{"formula": "Rh2CuAl8", "sg": "C2/m", "case": "(010) surface, 20.4 Å film", "xc": "DFT-HSE06", "calculated bandgap energy [eV]": 0.00}